r2SCAN with semicore states gives an In atom (bonded to 6 O at 2.09 to 2.41 Å) in amorphous In-Zn oxide (In:Zn = 2:1) (defect-free, quenched sample 2) (remark: such values missed their lab check, which had only other elements; a learned potential made the glass) a ¹¹⁵In C_Q of -323 MHz. scalar-relativistic MP2 gives an isolated pair of neutral Cl and W atoms (lowest electronic state found, spin-unrestricted) (remark: unlike r2SCAN's) an excess of α over β electrons at an interatomic distance of 0.8 Å of 1. ωB97X-D3(BJ) predicts that the gas-phase abstraction Ru(chd)(CO)3 + NH2 → Ru(cyclo[CH2CHCHCHCHCH])(CO)3 + NH3 (chd: 1,3-cyclohexadiene) has a d(C-H) for the reacting bond of reactant 1 of 1.10 angstrom, a Mayer's bond order for the reacting carbon-hydrogen bond in the first-listed reactant of 0.94, a first reactant's Hirshfeld charge on ruthenium of 0.28 e and a Hirshfeld charge of the reaction-site C atom in the first reactant of -0.08 e. DD-PBE0 on HSE06 geometries predicts that C on Al's site in wurtzite AlN (P63mc) (charge -2, spin 1/2, about Cs symmetry, nucleus: C with 2 N at 1.53 Å and 2 Al at 2.13 Å, part of the defect and with the most spin) (remark: this charge is never the stable one) has an A<sub>iso</sub>(¹³C) of 255 MHz, a dipolar ¹³C hyperfine coupling constant T (A∥ = a<sub>iso</sub> + 2T) of 72.1 MHz and a Voronoi atomic spin population ρ of 0.695 electrons. ωB97M-V//ωB97X-D3(BJ) gives the gas-phase dissociative ionization e⁻ + GaMe2(NEtMe) → GaMe(NEtMe) + CH3⁺ + 2 e⁻ (remark: not checked against measurements) a 0 K thermochemical limit for the reaction of 13.04 eV. optB88-vdW//r2SCAN+rVV10 predicts that the reaction Hf(NMe2)4 → C8H23HfN4* + H* (by C-H scission; Hf(NMe2)4 = tetrakis(dimethylamido)hafnium) at a full inhibitor layer of trimethoxy(phenyl)silane (bound by SiPh(OMe)3 → SiC9H13O3* + ½ H2; 1.3 per nm²) on bare W(110) (1.48 nm² cell) (remark: not checked against measurements; other bonds change too) has an adsorbed-product state energy with respect to the isolated reactants of -1.54 eV. r2SCAN+rVV10 predicts that antipolar orthorhombic (Pbca) Hf0.5Zr0.5O2 with Y on 6.25% of the cation sites, Ce on 3.12% of the cation sites and compensating vacancies on 1.56% of the O sites (stress-free, one quasi-random Zr15Hf14Y2CeO63 cell) has an Y effective coordination number of 6.9, a mean bond length around Y of 2.277 angstrom, a Hf effective coordination number of 6.8, a mean bond length around Hf of 2.133 angstrom, a Zr effective coordination number of 6.7 and a mean bond length around Zr of 2.147 angstrom. PBE0-D3(BJ) predicts that the gas-phase reaction B(SiH3)3 → B(SiH3)2 + SiH3 (remark: not checked against measurements) has a bond dissociation enthalpy (BDE) at 298 K of 332.9 kJ mol⁻¹ and a ΔrS(298 K, 1 bar) of 154 J/(mol K).